Simulation summary

At the r²SCAN-L level, WPd12 (space group Im-3) shows an atomic volume of 15.9 A^3/atom.